surface reaction Ir(CH₂CHCH₂)₃(ads) + O(ads) → Ir(CH₂CHCH₂)₂(CH₂CHCH)(ads) + OH(ads) on Ir(100); harmonic transition-state theory on rev-vdW-DF2 (remark: this method missed its lab check on barriers; a lower path, on which other bonds change too, may exist); log10 of the site-normalized forward rate constant in s⁻¹ at unit coverages, 200 °C: 10.5; log10 of the site-normalized forward rate constant in s⁻¹ at unit coverages, 300 °C: 11.0; log10 of the site-normalized forward rate constant in s⁻¹ at unit coverages, 400 °C: 11.3; common logarithm of the rate constant of the back reaction in s⁻¹ per site, at 300 °C and unit coverages: -21.9
reaction Rh(EtCp)* + O* → Rh* + cyclo[C(CH2CH3)CH(O)CHCHCH]* on Rh(100); harmonic transition-state theory on optB88-vdW//rev-vdW-DF2 (remark: the same calculation in rev-vdW-DF2 missed its lab check on barriers; the saddle is only one stage's, and another may be higher; DFT didn't follow the whole path); log10 of the site-normalized forward rate constant in s⁻¹ at unit coverages, 200 °C: -6.7; log10 of the site-normalized forward rate constant in s⁻¹ at unit coverages, 300 °C: -3.4; log10 of the site-normalized forward rate constant in s⁻¹ at unit coverages, 400 °C: -1.1; common logarithm of the rate constant of the back reaction in s⁻¹ per site, at 300 °C and unit coverages: 2.7
the reaction SiH4* → SiH3* + H* on Si-terminated CoSi2(111) precovered with 5.4 Co per nm², 1.12 nm² cell; harmonic transition-state theory on rev-vdW-DF2 (remark: this method missed its lab check on clean surfaces' barriers; an adsorbed state may be short-lived; it may split as it lands; no saddle was found on the path); log10 k_fwd (s⁻¹) at 200 °C: 12.6; log10 k_fwd (s⁻¹) at 300 °C: 12.8; log10 k_fwd (s⁻¹) at 400 °C: 13.0
the reaction CHCCH* → CHC* + CH* on Hf/N-terminated HfN(100); harmonic transition-state theory on RPBE//rev-vdW-DF2 (remark: the saddle is mainly another motion than the bond's breaking); log10 k_fwd (s⁻¹) at 200 °C: -12.7; log10 k_fwd (s⁻¹) at 300 °C: -8.2; log10 k_fwd (s⁻¹) at 400 °C: -5.0; common logarithm of the rate constant of the back reaction in s⁻¹ per site, at 300 °C and unit coverages: 5.4
reaction MoCp2Cl2* → MoCpCl2* + (Cp)* on Mo(110) precovered with 14.3 Al per nm², simulation cell of 1.75 nm² in the surface plane; harmonic transition-state theory on optB88-vdW//rev-vdW-DF2 (remark: the same calculation in rev-vdW-DF2 missed its lab check on clean surfaces' barriers; only an estimate, as no saddle converged; may be too fast, as any rise to the separated fragments isn't counted); log10 k_fwd (s⁻¹) at 200 °C: 2.9; log10 k_fwd (s⁻¹) at 300 °C: 4.6; log10 k_fwd (s⁻¹) at 400 °C: 5.8; reactive sticking coefficient at 300 °C (log10): 0.0
reaction Si2H6* → 2 SiH3* on Co/Si-terminated CoSi(100) precovered with 0.6 iPr-dad per nm², 1.56 nm² cell, iPr-dad: 1,4-diisopropyl-1,4-diazabutadiene; harmonic transition-state theory on RPBE//rev-vdW-DF2 (remark: it may split as it lands); log10 k_fwd (s⁻¹) at 200 °C: 5.8; log10 k_fwd (s⁻¹) at 300 °C: 6.9; log10 k_fwd (s⁻¹) at 400 °C: 7.7
reaction Ru(EtCp)(dmpd)* → Ru(dmpd)* + (EtCp)* on Ru(10-15) precovered with 1.2 (EtCp) per nm², 1.69 nm² cell, dmpd: 2,4-dimethylpentadienyl; harmonic transition-state theory on RPBE//rev-vdW-DF2 (remark: the barrier may be far too high, as the path may not begin at the reactant's lowest pose; the saddle is mainly another motion than the bond's breaking; may be too fast, as any rise to the separated fragments isn't counted); log10 k_fwd (s⁻¹) at 200 °C: -6.8; log10 k_fwd (s⁻¹) at 300 °C: -3.6; log10 k_fwd (s⁻¹) at 400 °C: -1.4; log₁₀ of the reaction probability per gas-surface collision at 300 °C, without blocking by the layer: -15.2
reaction Ni(iPr-amd)2* → Ni(CH3CH(CH2)NC(CH3)NCH(CH3)CH3)(iPr-amd)* + H* on Al/Ni-terminated NiAl(110) precovered with 0.6 iPr-amd per nm², 1.64 nm² cell, iPr-amd: N,N'-diisopropylacetamidinate; harmonic transition-state theory on rev-vdW-DF2 (remark: this method missed its lab check on clean surfaces' barriers; the layer rearranges into a higher form than its reference, and a lower one may exist; may be too fast, as any rise to the separated fragments isn't counted); log10 k_fwd (s⁻¹) at 200 °C: 4.3; log10 k_fwd (s⁻¹) at 300 °C: 5.9; log10 k_fwd (s⁻¹) at 400 °C: 7.0
dissociation of adsorbed CH₃N(CH)CH₂ into adsorbed CH₃N(CH)CH and H on Pt(111); harmonic transition-state theory on rev-vdW-DF2 (remark: this method missed its lab check on barriers); log10 k_fwd (s⁻¹) at 200 °C: 7.0; log10 k_fwd (s⁻¹) at 300 °C: 8.0; log10 k_fwd (s⁻¹) at 400 °C: 8.8; common logarithm of the rate constant of the back reaction in s⁻¹ per site, at 300 °C and unit coverages: 7.0
reaction Mo((CH3)3CN)2* → Mo(CH3C(CH2)(CH3)N)((CH3)3CN)* + H* on Mo/Si-terminated tetragonal MoSi2(110); harmonic transition-state theory on optB88-vdW//rev-vdW-DF2 (remark: the same calculation in rev-vdW-DF2 missed its lab check on barriers); log10 k_fwd (s⁻¹) at 200 °C: -3.1; log10 k_fwd (s⁻¹) at 300 °C: -0.3; log10 k_fwd (s⁻¹) at 400 °C: 1.6; common logarithm of the rate constant of the back reaction in s⁻¹ per site, at 300 °C and unit coverages: 0.9
Ru–ring bond cleavage in Ru(cyclo[CH₂CHCHCHCHCH])(CO)₃* yielding Ru(CO)₃* and cyclo[CH₂CHCHCHCHCH]* on an Al/Ru-terminated RuAl(110) slab; harmonic transition-state theory on optB88-vdW//rev-vdW-DF2 (remark: the same calculation in rev-vdW-DF2 missed its lab check on barriers; a ligand is bound by another atom than usual; an earlier saddle may be higher); log10 k_fwd (s⁻¹) at 200 °C: 12.2; log10 k_fwd (s⁻¹) at 300 °C: 12.5; log10 k_fwd (s⁻¹) at 400 °C: 12.7
reaction Ti(N(CH3)2)3(Cp)* → Ti(cyclo[CCHCHCHCH])(N(CH3)2)3* + H* on Si/Ti-terminated C54-TiSi2(131) (axes a < b < c); harmonic transition-state theory on rev-vdW-DF2 (remark: this method missed its lab check on barriers; an adsorbate's ring lies on the surface, and has nearly left its metal; the barrier may be too low, as DFT didn't follow the whole path); log10 k_fwd (s⁻¹) at 200 °C: 11.7; log10 k_fwd (s⁻¹) at 300 °C: 11.8; log10 k_fwd (s⁻¹) at 400 °C: 11.9; common logarithm of the rate constant of the back reaction in s⁻¹ per site, at 300 °C and unit coverages: 6.9
reaction Al(CH₃)₂Cl* + ZrF₄* → Al(CH₃)₂ClF* + ZrF₃* on Al-terminated D023-ZrAl₃(110); harmonic transition-state theory on r²SCAN+rVV10//rev-vdW-DF2 (remark: the same calculation in rev-vdW-DF2 missed its lab check on barriers; only an estimate, as no saddle converged; further bonds break past the saddle); log10 of the site-normalized forward rate constant in s⁻¹ at unit coverages, 200 °C: -2.2; log10 of the site-normalized forward rate constant in s⁻¹ at unit coverages, 300 °C: 0.6; log10 of the site-normalized forward rate constant in s⁻¹ at unit coverages, 400 °C: 2.5; common logarithm of the rate constant of the back reaction in s⁻¹ per site, at 300 °C and unit coverages: 5.3
reaction MoH2(Cp)* → MoH2* + (Cp)* on Si-terminated Mo5Si3(110); harmonic transition-state theory on RPBE//rev-vdW-DF2 (remark: the saddle has no imaginary mode on a rigid slab; the barrier may be far too high, as the path may not begin at the reactant's lowest pose); log10 k_fwd (s⁻¹) at 200 °C: -14.0; log10 k_fwd (s⁻¹) at 300 °C: -9.3; log10 k_fwd (s⁻¹) at 400 °C: -6.0; common logarithm of the rate constant of the back reaction in s⁻¹ per site, at 300 °C and unit coverages: 10.7
decomposition of surface-bound Si₂Cl₆ to surface-bound SiCl₂SiCl₃ and Cl on Si-terminated NbSi₂(101̄2) bearing an Cl precoverage of 7.8 per nm², simulation cell of 1.53 nm² in the surface plane; harmonic transition-state theory on RPBE//rev-vdW-DF2 (remark: the surface itself rearranges; the layer rearranges into a lower form than its reference; counts from the reactant's rearranged layer; only an estimate, as no saddle converged; may be too fast, as any rise to the separated fragments isn't counted; the reactant is unbound in this method, so this means little); log10 k_fwd (s⁻¹) at 200 °C: -27.7; log10 k_fwd (s⁻¹) at 300 °C: -20.9; log10 k_fwd (s⁻¹) at 400 °C: -16.1
SiHCl₃* → SiHCl₂* + Cl* step on NiSi(111) with Ni/Si termination and a dmap precoverage of 1.9 nm⁻², 1.54 nm² cell, dmap: 1-dimethylamino-2-propoxide; harmonic transition-state theory on r²SCAN+rVV10//rev-vdW-DF2 (remark: the same calculation in rev-vdW-DF2 missed its lab check on clean surfaces' barriers; the layer has a lower arrangement that the search missed; the saddle is mainly another motion than the bond's breaking); log10 k_fwd (s⁻¹) at 200 °C: 6.8; log10 k_fwd (s⁻¹) at 300 °C: 7.6; log10 k_fwd (s⁻¹) at 400 °C: 8.2; common logarithm of the rate constant of the back reaction in s⁻¹ per site, at 300 °C and unit coverages: -7.3
the reaction SiH2I2* → SiH2I* + I* on Si-terminated Mo3Si(110) precovered with 8.9 Cl per nm², 1.35 nm² cell; harmonic transition-state theory on optB88-vdW//rev-vdW-DF2 (remark: the same calculation in rev-vdW-DF2 missed its lab check on clean surfaces' barriers; it may split as it lands; the layer rearranges into a higher form than its reference, and a lower one may exist); log10 k_fwd (s⁻¹) at 200 °C: -22.3; log10 k_fwd (s⁻¹) at 300 °C: -16.3; log10 k_fwd (s⁻¹) at 400 °C: -12.1
CH₄* → CH₃* + H* step on a η2-CuAl(001) slab with Al/Cu termination, Miller indices referred to axes b < c < a; harmonic transition-state theory on r²SCAN+rVV10//rev-vdW-DF2 (remark: the same calculation in rev-vdW-DF2 missed its lab check on barriers); log10 k_fwd (s⁻¹) at 200 °C: -3.5; log10 k_fwd (s⁻¹) at 300 °C: -1.1; log10 k_fwd (s⁻¹) at 400 °C: 0.6; common logarithm of the rate constant of the back reaction in s⁻¹ per site, at 300 °C and unit coverages: 0.2; reactive sticking coefficient at 300 °C (log10): -12.2
reaction Al(N(CH3)2)3* → Al(N(CH3)2)2* + N(CH3)2* on Al-terminated θ-CuAl2(001) precovered with 3.8 N(CH3)2 per nm², simulation cell of 1.83 nm² in the surface plane; harmonic transition-state theory on rev-vdW-DF2 (remark: this method missed its lab check on clean surfaces' barriers; the surface itself rearranges; the layer rearranges into a higher form than its reference, and a lower one may exist; may be too fast, as any rise to the separated fragments isn't counted); log10 k_fwd (s⁻¹) at 200 °C: 3.9; log10 k_fwd (s⁻¹) at 300 °C: 5.4; log10 k_fwd (s⁻¹) at 400 °C: 6.5; log₁₀ of the reaction probability per gas-surface collision at 300 °C, without blocking by the layer: -8.9
loss of CH₃CH(CH₂)CH₃ from cyclopentadienyl Al(CH₃CH(CH₂)CH₃)2(Cp)* to give Al(CH₃CH(CH₂)CH₃)(Cp)* and CH₃CH(CH₂)CH₃* on the Al termination of Ni₂Al₃(101̄1); harmonic transition-state theory on rev-vdW-DF2 (remark: this method missed its lab check on barriers; an adsorbate's ring lies on the surface, and has nearly left its metal); log10 k_fwd (s⁻¹) at 200 °C: 7.6; log10 k_fwd (s⁻¹) at 300 °C: 8.4; log10 k_fwd (s⁻¹) at 400 °C: 9.0
reaction Sc(CH3C(O)CHC(CH2)O)(acac)* → Sc(acac)* + CH3C(O)CHC(CH2)O* on Sc/Si-terminated ScSi(010) (axes c < a < b), acac: acetylacetonate; harmonic transition-state theory on RPBE//rev-vdW-DF2 (remark: only an estimate, as no saddle converged); log10 k_fwd (s⁻¹) at 200 °C: -14.2; log10 k_fwd (s⁻¹) at 300 °C: -9.5; log10 k_fwd (s⁻¹) at 400 °C: -6.2; common logarithm of the rate constant of the back reaction in s⁻¹ per site, at 300 °C and unit coverages: 3.0
the reaction Sc(acac)3* → Sc(acac)2* + acac* on Al/Sc-terminated Al3Sc(111) precovered with 6.9 H per nm², 2.03 nm² cell, acac: acetylacetonate; harmonic transition-state theory on optB88-vdW//rev-vdW-DF2 (remark: the same calculation in rev-vdW-DF2 missed its lab check on clean surfaces' barriers; the search may have missed a lower arrangement of the layer; DFT didn't follow the whole path; may be too fast, as any rise to the separated fragments isn't counted); log10 k_fwd (s⁻¹) at 200 °C: 1.2; log10 k_fwd (s⁻¹) at 300 °C: 3.4; log10 k_fwd (s⁻¹) at 400 °C: 5.0; log₁₀ of the reaction probability per gas-surface collision at 300 °C, without blocking by the layer: 0.0